First-principles data

- MgV2Rh4Pd5 (P4/mmm): r²SCAN volumetric mass density 10.46 g/cc, cohesive energy Ec 4.83 eV/atom, electronic density of states at the Fermi level N(EF) 0.852 per eV per atom